First-principles data

[r2SCAN meta-GGA] Zr7N10 (C2/m) (remark: the magnetic order is undecided): net magnetic moment = 0.00 μB/atom
[r²SCAN+U] Rb2V3O8 (P4bm) (remark: the magnetic order is undecided): largest atomic moment = 0.66 μB, magnetisation = 0.05 T, lead of parallel spins over the best other order = 0.0 meV per magnetic atom
[r²SCAN+rVV10] Tl2HfO3 (P-3): shear modulus = 17 GPa, Young's modulus = 45 GPa
[r2SCAN meta-GGA] Ti4Au3N2 (P63/mmc), (0001) surface: surface energy = 1.02 J/m2